We ran r²SCAN on hexagonal AsKPt (space group P6_3/mmc, no. 194) and found that its net magnetization is 0.0 μB/atom.
When a dilute Fe solute in Mo3N2 (space group R-3m) is calculated with GGA-PBEsol, the Fe solution energy E_sol is 0.66 eV, the Fe solution enthalpy at saturation is 0.81 eV and the Fe solute misfit volume ΔV is -5.1 Å^3.
We ran a learned potential, on slabs that it relaxed and DFT didn't on BiMoO4 (space group Cmcm) and found that its weighted surface energy ⟨γ⟩ from the Wulff construction (slabs optimised with an ML potential, not with DFT) is 0.80 J/m², its surface area share of the dominant form in the equilibrium morphology (slabs relaxed by ML potential, not DFT) is 60 %, its flatness of the Wulff construction from slabs optimized with a machine-learned interatomic potential and not with DFT is 1.1, its elongation of the Wulff polyhedron based on surface slabs relaxed by a machine-learned force field instead of DFT is 1.01 and its sphericity of the equilibrium crystal shape from slabs relaxed with a machine-learning potential rather than DFT is 0.917.
When the orthorhombic ScSi3(130) surface (space group Cmcm, no. 63) is calculated with r²SCAN, the surface formation energy is 1.2 J/m².
We ran a search for surface states (r2SCAN) on pyroxene-type BiGaO3 and found that its computed intrusion of empty surface bands into the bulk gap is 0.00 eV, its computed extension of filled surface states into the gap from the valence band edge is 0.01 eV and its computed total in-gap energy width of surface states is 0.01 eV.
We ran r²SCAN on the cubic Bi7Ni8WY8(112) surface (space group F-43m, no. 216) and found that its E_vac − E_F is 3.4 eV.
When the orthorhombic Pd2Se3(001) surface (space group Pmmn, no. 59) is calculated with RPA, on RPBE's structures, the hydrogen adsorption energy in the random phase approximation is 1.00 eV.
We ran r2SCAN+rVV10 on monoclinic AlF4K (space group P2_1/m, no. 11) and found that its D_calc is 2.95 g/cm³, its formation energy ΔE_cp relative to the most competing phases is -2 meV/atom and its atomisation energy per atom is 5.06 eV/atom.
When tetragonal PdSb2U (space group P4/nmm, no. 129) is calculated with r2SCAN+rVV10, the atomic volume is 23 Å³/atom.
We ran HSE on x-Ca2O4Si and found that its computed direct gap E_g^dir is 6.13 eV.
When tetragonal Cd3Se4Zn (space group I-42m, no. 121) is calculated with the study of doping limits (r2SCAN+rVV10, against HSE06's band edges), the n-type Fermi-level pinning position below the conduction band edge is -0.72 eV and the p-type Fermi-level pinning energy above the valence-band maximum is -0.22 eV.
We ran r²SCAN on HfPt5Si (space group P4/mmm) and found that its E_form is -1.0 eV/atom.
When orthorhombic Cu2Sc7Te2 (space group Imm2, no. 44) is calculated with r²SCAN, the shear modulus is 40 GPa and the E is 101 GPa.
When the cubic CaGa3Ir(111) surface (space group Pm-3m, no. 221) is calculated with r²SCAN, the surface formation energy is 1.2 J/m².
We ran r2SCAN+U on Al7W8ReO32 (space group P1) and found that its shear modulus is 120 GPa and its E is 308 GPa.
When tetragonal GaSb3Zr2 (space group P-4m2, no. 115) is calculated with r²SCAN, the net magnetization is 0.0 μB/atom.